First-principles data

Crystal	Symmetry	Method	Result
Pt2NbAl	P63/mmc	r²SCAN	V/N 16.3 Å³ per atom
LaNiAs	P63/mmc, no. 194	r²SCAN	ρ 7.33 g/cm³; decomposition energy (negative if stable) 55 meV/atom; cohesive energy per atom 4.99 eV atom⁻¹; density of states at the Fermi energy 0.37 per eV per atom
ZnAu2SiO4	P42/nnm	r²SCAN	ρ 8.19 g/cm³; decomposition energy (negative if stable) 110 meV/atom; cohesive energy per atom 4.52 eV atom⁻¹
Li2PdPt	P-6m2, no. 187	r²SCAN	V/N 13.6 Å³ per atom